Simulation summary

Within SCAN, CuGe₃Si [#164] is found to have a formation energy of 0.04 eV/atom.
BeGa₂GeN₄ [#121] (temperature: 300) was studied in r²SCAN, where its lattice thermal conductivity in its best direction at 300 K by the Boltzmann equation in r2SCAN equals 84.35 W/(m K), its mean lattice thermal conductivity with one isotope of each element at 300 K by the Boltzmann equation in r2SCAN equals 89.50 W/(m K), its share of the heat-carrying phonons' scattering that is by four-phonon collisions at 300 K by the Boltzmann equation in r2SCAN equals 2.2 %, its free path beyond which half of the heat is carried at 300 K by the Boltzmann equation in r2SCAN equals 206.7 nm, its lattice thermal conductivity along a at 300 K by the Boltzmann equation in r2SCAN equals 74.12 W/(m K) and its lattice thermal conductivity along b at 300 K by the Boltzmann equation in r2SCAN equals 74.12 W/(m K).
Within r2SCAN+U, ZnNi₃O₄ [#221] (temperature: 300) is found to have a share of the heat-carrying phonons' scattering that is by four-phonon collisions at 300 K by the Boltzmann equation in r2SCAN+U of 7.0 % and a free path beyond which half of the heat is carried at 300 K by the Boltzmann equation in r2SCAN+U of 271.1 nm.
AlTa₄S₈ [#216] (gap: HSE06) was studied in an index that was given by hand (remark: with an index that was given by hand), where its mask's difference in best focus between two pitches equals 5.1 nm, its thickness for an optical density of 3 at 193 nm equals 38 nm, its contrast of the mask's dense lines equals 96.6 %, its film's refractive index n at 193 nm equals 2.99 and its film's extinction coefficient k at 193 nm equals 2.60.